DFT results

At the PBE0-D3(BJ)/SMD//B3LYP-D4 level, the aqueous cleavage of the Si-O bond of SiF3-OPO(OH)2 (a cluster model of phosphosilicate glass) by HF with H3O⁺ (3 further explicit waters, etchant at 1 mol/L, its parts already together, associative path) (remark: this method missed its lab check; the change with temperature is unreliable) shows a log₁₀(k_TST/s⁻¹) per bond (80 °C, [preassociated etchant] = 1 M) of 8.3.
At the LAK on r²SCAN geometries level, an O atom (neighbours Ga at 1.85 Å (which has 4 O), Zn at 2.00 Å (4 O), In at 2.11 Å (6 O); 2.42 Å from the defect) at interstitial H (charge 0; as H on metal; nearest metals Zn at 1.7 Å, In at 2.2 Å, Zn at 2.6 Å, Ga at 3.0 Å and Ga at 3.2 Å) in amorphous In-Ga-Zn oxide (In:Ga:Zn = 5:1:3) (remark: a learned potential made the glass; the structure isn't a minimum in HSE06; this form is never the stable one in HSE06) shows a contact hyperfine parameter for O-17 of -38.9 MHz, a ¹⁷O hyperfine coupling Axx (smallest-magnitude principal value) of -18.3 MHz, a principal value of A(¹⁷O) with the second-largest magnitude of -19.1 MHz and a principal ¹⁷O HFCC (largest in magnitude) of -79.3 MHz.
According to r²SCAN+rVV10, a top Hf atom (originally bonded to 6 O) carrying 3 tfac (the surface has 3 H on its O atoms; tfac = trifluoroacetylacetonate) on clean monoclinic HfO2(-111) surface (cell area 1.31 nm²) (remark: a state may be metastable; crowded by its periodic images) has an atoms-in-molecules (AIM) Bader charge of Hf of 2.69 e, an overall QTAIM (Bader) charge of the ligands of -2.37 e, an outward shift of the Hf atom of 1.48 Å, a bond length from the Hf atom to its nearest bonded surface atom of 1.92 Å and a number of surface bonds retained by the Hf atom of 3.
At the DFT-LDA level, Zn0.67Mg0.33O (wurtzite), Y content 8.33% of cation sites, compensating cation vacancies 4.17% of cation sites (zero external stress, random alloy modelled by one Zn26Mg16Y4O48 SQS, no domain walls) (remark: not checked against measurements) shows a piezoelectric coefficient e33 of 1.66 C m⁻², a piezoelectric coefficient e31 of -0.78 C m⁻², a piezoelectric coefficient e15 of -0.56 C m⁻² and an effective thin-film piezoelectric coefficient e31,f of -1.83 C m⁻².
At the ωB97X-D3(BJ) level, gaseous GeH3(NiPr2) (name: (diisopropylamino)germane) shows a minimum center–ligand bond length r(Ge–H) of 1.537 Å, a maximum centre-to-ligand Ge–H distance of 1.549 Å, a R_Ge–N of 1.831 Å, a smallest H–Ge–H bond angle of 108 °, a largest ∠H–Ge–H of 111 ° and a θ_min(H–Ge–N) of 107 °.
At the scalar-relativistic r²SCAN level, an isolated pair of neutral Pd and Ir atoms (lowest electronic state found, the interaction energy over the bare nuclei's repulsion) (remark: not checked against measurements; lacks spin-orbit coupling, which matters here) shows a screening function at an interatomic distance of 1.1 Å of 0.00335, a screening function at an interatomic distance of 1.2 Å of 0.00227, a screening function at an interatomic distance of 1.3 Å of 0.00153, a screening function at an interatomic distance of 1.4 Å of 0.000999, a screening function at an interatomic distance of 1.5 Å of 0.000632 and a screening function at an interatomic distance of 1.6 Å of 0.000380.
At the r2SCAN meta-GGA level, near-interface oxygen vacancy in a-Al2O3/a-InGa3Zn2O8 (interface 1, depth 5.0 Å into a-InGa3Zn2O8, CN(Ga) = 2, CN(Zn) = 2) (remark: one site in one model; a metastable level in HSE06; the glass itself may hold the carrier; includes a wider rearrangement of the stack; the same calculation in HSE06 missed its lab check) shows a (+1/0) charge transition level above the a-InGa3Zn2O8 VBM of 1.18 eV.
At the r²SCAN-D4/SMD//B3LYP-D4 with no outer waters level, the aqueous conversion of [Cu(H2PO2)(H2O)5]⁺ (octahedral, doublet, ligand bound by 1 O) to [Cu(H2PO2)(H2O)3]⁺ (square planar, doublet, ligand bound by 1 O) (balanced by liquid water; ligand, in any protonation state: hypophosphite) (remark: not checked against measurements) shows a change in standard Gibbs free energy at 25 °C of 16.4 kJ mol⁻¹.
At the harmonic transition-state theory on rev-vdW-DF2 level, the surface step Ru(CH3)Cl(CO)3* + H* → RuCl(CO)3* + CH4* on the (0001) face of ruthenium (remark: this method missed its lab check on barriers; a much lower path may exist) shows a log10(kf/s⁻¹) at 200 °C, per site at unit coverages of -0.5, a log10(kf/s⁻¹) at 300 °C, per site at unit coverages of 1.9, a log10(kf/s⁻¹) at 400 °C, per site at unit coverages of 3.6 and a log10 of the backward rate constant in site⁻¹ s⁻¹ at 300 °C and unit coverages of -2.6.
According to rev-vdW-DF2//r²SCAN+rVV10, the reaction Hf* + 4 F* + 4 CH4(g) → Hf vacancy + Hf(CH3)4(g) + 4 HF(g) at a top Hf atom (originally bonded to 6 F) on amorphous HfOF2 (cell area 1.39 nm²) (remark: r2SCAN+rVV10 missed its lab check on which materials etch; one site of one small amorphous model) has a net reaction energy per atom removed of 11.87 eV.
At the HSE06-D3//r²SCAN+rVV10 level, dicobalt hexacarbonyl tert-butylacetylene adsorbed on chlorinated monoclinic HfO2(-111), with 2.3 terminal Cl and 6.9 bridging Cl per nm² (not dissociated, surface concentration 0.76E14 cm-2) (remark: not checked against measurements) shows an E_slab+ads − E_slab − E_ads,free of -0.97 eV.
At the r²SCAN+rVV10//rev-vdW-DF2 level, MoHCp2 adsorbed on Mo(111) (remark: the same calculation in rev-vdW-DF2 missed its lab check; some starts fell apart, so it may be short-lived) shows a formation energy referenced to solid Mo and gas-phase CH4 and H2 of 8.07 eV.
At the ωB97X-D3(BJ) level, the transition state of the gas-phase reaction MoOF4 + Si(NH2)4 → MoO(NHSi(NH2)3)F3 + HF (singlet path; second reactant: a molecular model of an amino group; surface modeled: silicon nitride) shows a H-F distance (forming bond) of 1.11 Å and a Mayer bond order of the forming H-F bond of 0.56.
According to DD-RSH-CAM, interstitial O in h-BN in P63/mmc has a distance between O and its nearest neighbor B in the 0 charge state of 1.43 Å, a distance between O and its nearest neighbor B in the -1 charge state of 1.52 Å and a distance between O and its nearest neighbor B in the -2 charge state of 1.55 Å.
According to r²SCAN on PBEsol geometries, randomly placed C vacancies in TaC (tantalum monocarbide) in Fm-3m, #225 (concentration 12% on the carbon sublattice, 5.8 per 100 sites overall) has a DOS at EF of 0.30 states/(eV atom).
According to r2SCAN meta-GGA, self-trapped holes (a peroxide at charge +2) in amorphous In-Ga-Zn oxide (In:Ga:Zn = 2:1:1) (on atoms within a few Å of an O site at the top of the valence band, originally bonded to Ga at 1.84 Å, Zn at 1.87 Å, Zn at 1.89 Å) (remark: a learned potential made the glass; not checked against measurements, and a related check on crystals missed; a single hole may be bound too weakly; one site in one model; the holes would rather be in the valence band) has an effective correlation energy U of 0.09 eV.
According to ωB97M-V//ωB97X-D3(BJ), gaseous Al(iPr)3 (name: triisopropylaluminium) has a VIE of 8.47 eV and an AIE of 7.68 eV.
According to RPBE on r²SCAN geometries, Hf on Os's site at the I2 stacking fault on (0001) in Os (osmium) in P63/mmc, #194 (remark: not checked against measurements) has a segregation energy at the site closest to the fault plane (negative = bound) of -0.638 eV.
According to HSE06 ΔSCF on r²SCAN geometries, an O atom (neighbours Zn at 2.04 Å (which has 4 O), In at 2.16 Å (5 O), In at 2.25 Å (5 O), In at 2.27 Å (6 O); 2.88 Å from the defect) at an O vacancy (charge 0; the missing O was bonded to 2 In and 2 Ga; nearest metals Ga at 1.5 Å, Ga at 1.9 Å, In at 2.4 Å, In at 2.5 Å and Zn at 3.5 Å) in amorphous multicomponent oxide with In, Ga and Zn cations in a mole ratio of 4:2:3 (remark: not checked against measurements; a learned potential made the glass; it may ionize in a larger cell) has a ΔEB(O 1s) with respect to the pristine-film O average of -0.15 eV.
According to r2SCAN meta-GGA, H_i defect in amorphous In-Ga oxide, cation ratio In:Ga = 1:5 (defect charge +1, hydroxyl bridging Ga and In via its O, with bonds of 1.96 and 2.13 Å respectively, H to next O 1.76 Å) (remark: a learned potential made the glass; this method's wavenumbers just missed their lab check) has a harmonic O–H bond-stretching wavenumber of 3235 1/cm, a d(O–H) of 0.989 Å and a QB(H) of 0.63 e.
According to binary-encounter-Bethe (BEB) theory on Hartree-Fock orbitals with an ωB97M-V threshold, gaseous Nb(SH)5 (name: pentakis(sulfanyl)niobium) (remark: not checked against measurements; Hartree-Fock's electronic state may differ from DFT's) has a σ_ion (total, electron impact, 70 eV) of 23.3 Å², a σ_ion (total, electron impact, 100 eV) of 21.9 Å², a σ_ion (total, electron impact, 200 eV) of 16.6 Å², a σ_ion (total, electron impact, 500 eV) of 9.37 Å² and a σ_ion (total, electron impact, 1000 eV) of 5.59 Å².
At the HSE06-D3(BJ)//r²SCAN+rVV10 level, the reaction [C2H3O2]* + Ru(tmm)(CO)3 → [C2H3O2]Ru(tmm)(CO)2* + CO (Ru(tmm)(CO)3 = tricarbonyl(trimethylenemethane)ruthenium) at a full inhibitor layer of acetic acid (bound by AcOH + OH* → C2H3O2* + H2O; 5.4 per nm²), less one molecule per cell, on a-Al2O3 slab with 7.2 surface OH per nm² (supercell area of 1.11 nm²) (remark: not checked against measurements; an unconfirmed saddle; one patch of a glass that a learned potential made; the reference layer relaxed to a lower form; the slab has a lower form) shows a transition-state energy relative to the separated reactants of 1.35 eV and an ETS − EIS, with the adsorbed state as initial state (IS) of 1.96 eV.
At the detailed balance with unit sticking on optB88-vdW//rev-vdW-DF2 level, CH3Cl adsorbed on Si-terminated hexagonal MoSi2(10-11) (remark: the same calculation in rev-vdW-DF2 missed its lab check on binding energies) shows a desorption rate constant at 200 °C, log10(k/s⁻¹) of 10.6, a desorption rate constant at 300 °C, log10(k/s⁻¹) of 11.1 and a desorption rate constant at 400 °C, log10(k/s⁻¹) of 11.5.
At the r²SCAN-D4//ωB97X-D3(BJ) level, gaseous IrMeCl (name: chloro(methyl)iridium) (remark: a ground state's spin is unsure) shows a quartet-state electronic energy with respect to the doublet state of 0.06 eV.